Simulation summary

PBE predicts that V4CN3 (space group P3m1) (at 1.5 GPa) has a density of states within about 0.2 eV of the Fermi level of 0.751 states/eV per atom. PBE gives cubic cobalt zirconium hexafluoride a density of states within about 0.2 eV of the Fermi level of 0.903 states/eV per atom, a spin polarisation near the Fermi level of -100 % and a largest spin moment on one atom of 2.588 μB.